Crystal	Case	Functional	Remark	Change in slab spin moment due to the molecular overlayer (ferromagnetic state) [μB per molecule]
bare Co(0001)	ordered monolayer of the phosphonic acid C12H11O3P (R-PO(OH)2 → RPO3H* + ½ H2, R = biphenyl-4-yl), 3.17 molecules per nm², 1 per cell	BEEF-vdW on rev-vdW-DF2 geometries	not checked against measurements; uncertain by about 0.2 μB	0.1
clean nickel (111) surface	ordered monolayer of the carboxylic acid C7HF5O2 (R-COOH → RCOO* + ½ H2, R = pentafluorophenyl), 3.21 molecules/nm², 2 per cell	optB88-vdW on rev-vdW-DF2 geometries	not checked against measurements; uncertain by about 0.2 μB	0.1